First-principles data

The neutral oxygen vacancy (site 4 of 8) in monoclinic ordered Mg0.5Zn0.5Al2O4 (space group Cm) (28-atom cell, μi = μi(pure element)) was studied in GGA-PBEsol (remark: doubtful: it includes the strain energy of another functional's geometry), where its energy of formation equals 4.19 eV.